Computed values

With r²SCAN+rVV10, we obtain for an inhibitor layer of (dimethylamino)dimethyl(octyl)silane (bound by SiMe2(nOct)(NMe2) → SiC11H26N* + CH3*) on bare W(110) (1.48 nm² cell, 0.7 molecules per nm²) (remark: this form may be reached only by further steps) a mean interatomic distance of the Si-W bonds to the surface of 2.71 Å, a mean interatomic distance of the N-W bonds to the surface of 2.27 Å, an average Bader charge on each molecule's largest adsorbed fragment of -0.46 e and a difference in cell dipole moment, inhibited minus uninhibited surface (positive if its positive end points outward) of 1.14 e Å. Calculations on polar orthorhombic (Pca21) ZrO2 with Lu on 6.25% of the cation sites and compensating vacancies on 1.56% of the O sites (ε_biax = -2%, (001) film, one Zr30Lu2O63 SQS, monodomain, axes: 1 long, 3 along P (P = 0 in fluorite)) with DFT-PBEsol (remark: not checked against measurements) yield an elastic stiffness constant C11 of 408 GPa, an elastic stiffness constant C22 of 373 GPa, an elastic stiffness constant C33 of 394 GPa, an elastic stiffness constant C23 of 145 GPa, an elastic stiffness constant C13 of 137 GPa and an elastic stiffness constant C12 of 193 GPa. Calculations on Zr-substituted perovskite BaTiO3 (6 Zr on Ti sites per 8 formula units) (single SQS, zero stress, space group P4mm, pseudocubic axes a ≤ b ≤ c) with r²SCAN+rVV10 (remark: this method missed its lab check; the cell is polar, so this may be a frozen ferroelectric's response; its symmetry isn't settled) yield a frequency of the soft mode polarized along a of 86 cm^-1, a soft TO mode frequency for E ∥ b of 86 cm^-1, a soft-mode wavenumber along c of 118 cm^-1, a soft-mode dielectric strength normalised to the sum over all polar phonons (E ∥ a) of 0.29, a fractional soft-mode contribution to ε_ion along b of 0.29 and a soft-mode dielectric strength normalised to the sum over all polar phonons (E ∥ c) of 0.36. Calculations on SiH3CH3 adsorbed on Si-terminated NbSi2(10-12) with detailed balance with unit sticking on optB88-vdW//rev-vdW-DF2 (remark: the same calculation in rev-vdW-DF2 missed its lab check on binding energies) yield a base-10 logarithm of the desorption rate constant in s⁻¹ at 200 °C of 9.4, a base-10 logarithm of the desorption rate constant in s⁻¹ at 300 °C of 10.7 and a base-10 logarithm of the desorption rate constant in s⁻¹ at 400 °C of 11.5.